Calculated properties

Crystal, System, Theory, Remark, ¹⁷O NMR quadrupolar coupling parameter C_Q [MHz]
"amorphous mixed oxide of indium, gallium and zinc in the atomic proportions 2:3:1", "O atom (bonded to 2 In and 1 Ga at 1.88 to 2.18 Å), pristine structure from quench run 3", HSE06 on r2SCAN geometries, such values missed their lab check; a learned potential made the glass, 3.72